## low-density non-crystalline InGaZnO₄ (mass density 5.53 g/cm³), Ga atom (with a share of the trapped electrons; neighbours O at 1.88, 1.92 and 1.95 Å; nearest metal Zn at 2.44 Å; 4.25 Å from the defect) at an O vacancy holding one H (charge -1; as H on metal; the missing O was bonded to 2 In and 1 Zn; nearest metals In at 2.0 Å, In at 2.1 Å, Zn at 2.7 Å, Zn at 3.5 Å and In at 3.6 Å)
HSE06 on r2SCAN geometries results
remark: such values missed their lab check; a learned potential made the glass; it may ionize in a larger cell; metals trap two of the electrons, and in HSE06 such forms are almost never as stable as charge +1
quadrupole interaction constant C_Q of the ⁷¹Ga nucleus: -27.3 MHz
electric-field-gradient (EFG) asymmetry η: 0.63